Simulation summary

| crystal | case | theory | remark | ¹⁷O a_iso [MHz] | principal value of A(¹⁷O) with the smallest magnitude [MHz] | principal ¹⁷O hyperfine coupling constant of intermediate magnitude [MHz] | largest-magnitude principal value of the ¹⁷O hyperfine tensor [MHz] |
|---|---|---|---|---|---|---|---|
| reduced-density amorphous InGaZnO4 (ρ = 5.53 g cm⁻³) | O atom (neighbours Zn at 2.05 Å (which has 4 O), In at 2.06 Å (5 O), In at 2.10 Å (4 O), Zn at 2.16 Å (5 O); 3.43 Å from the defect) at an O vacancy holding one H (charge 0; as H on metal; the missing O was bonded to 2 In and 1 Ga; nearest metals In at 1.9 Å, Ga at 2.0 Å, In at 2.2 Å, Zn at 3.9 Å and Zn at 3.9 Å) | r²SCAN | not checked against measurements; a learned potential made the glass; this form is never the stable one in HSE06 | -44.6 | -33.5 | -33.6 | -66.6 |
| amorphous Ga2O3 | O atom (neighbours Ga at 1.83 Å (which has 4 O), Ga at 1.87 Å (4 O), Ga at 1.90 Å (4 O); 2.7 Å from the defect) at interstitial H (charge 0; as a hydroxyl; nearest metals Ga at 2.1 Å, Ga at 2.5 Å, Ga at 2.6 Å, Ga at 3.0 Å and Ga at 3.0 Å) | HSE06 on r2SCAN geometries | not checked against measurements; a learned potential made the glass; it may ionize in a larger cell; this form is never the stable one in HSE06 | -111 | -101 | -101 | -130 |
| amorphous In-Ga-Zn-O (In:Ga:Zn = 3:2:1) | O atom (neighbours In at 2.11 Å (which has 5 O), In at 2.11 Å (4 O), In at 2.16 Å (6 O); 2.92 Å from the defect) at an O vacancy (charge +1; the missing O was bonded to 2 In and 1 Ga; nearest metals In at 1.8 Å, In at 2.1 Å, Ga at 2.3 Å, In at 3.0 Å and Ga at 3.4 Å) | HSE06 on r2SCAN geometries | not checked against measurements; a learned potential made the glass; it may ionize in a larger cell; this form is never the stable one in HSE06 | -50.4 | -37.3 | -37.4 | -76.6 |
| amorphous In-Ga-Zn oxide (In:Ga:Zn = 2:1:2) | O atom (neighbours Ga at 1.88 Å (which has 4 O), Zn at 1.95 Å (3 O), Zn at 2.23 Å (4 O), In at 2.23 Å (6 O); 2.42 Å from the defect) at an O vacancy (charge +1; the missing O was bonded to 2 In and 2 Zn; nearest metals Zn at 1.8 Å, Zn at 1.9 Å, In at 2.2 Å, In at 2.6 Å and Ga at 3.3 Å) | HSE06 on r2SCAN geometries | not checked against measurements; a learned potential made the glass; it may ionize in a larger cell; this form is never the stable one in HSE06 | -52.6 | -44.7 | -45.0 | -68.2 |